DFT results

Calculations on Ge5Sn (P3m1) with WC yield a density of states within about 0.2 eV of the Fermi level of 0.056 states/eV per atom.